Computed values

DFT (r2SCAN) run on Ge2SbAlS5 in P3m1 finished: theoretical band-gap energy = 0.45 eV
AM05 run on trigonal TiNb2MoN4 in P-3m1, -1.5% biaxial strain in the (0001) plane finished: theoretical band-gap energy = 0.00 eV